DFT results

crystal	functional	remark	reaction energy (each species adsorbed separately) [eV]
conversion of adsorbed Al(CH3)2 and adsorbed RhCl(CO)2 into adsorbed Al(CH3)2Cl and adsorbed Rh(CO)2 on Al/Rh-terminated RhAl(110)	r2SCAN+rVV10//rev-vdW-DF2	this method puts whole depositions too far uphill	-0.76